W<sub>8</sub>RhAl<sub>15</sub>O<sub>48</sub> [P312, #149] by HSE06 → crystallographic density D<sub>x</sub> 6.80 g cm⁻³, signed distance to the hull of all other phases (positive above) 74 meV/atom